an isolated neutral Ti–Hf atom pair (lowest state found, impact parameter b = 0, vs. Ecm) was studied in scalar-relativistic CCSD(T) (remark: not checked against measurements; lacks spin-orbit coupling, which matters here), where its minimum interatomic separation R_min in a collision at 10 eV equals 1.506 Å and its minimum interatomic separation R_min in a collision at 30 eV equals 1.305 Å.

Within scalar-relativistic ωB97M-V, an isolated neutral Re–Tl atom pair (lowest state found, impact parameter b = 0, vs. Ecm) (remark: not checked against measurements; lacks spin-orbit coupling, which matters here) is found to have a minimum interatomic separation R_min in a collision at 1 eV of 2.263 Å, a minimum interatomic separation R_min in a collision at 3 eV of 2.101 Å, a minimum interatomic separation R_min in a collision at 10 eV of 1.849 Å, a minimum interatomic separation R_min in a collision at 30 eV of 1.589 Å and a minimum interatomic separation R_min in a collision at 100 eV of 1.288 Å.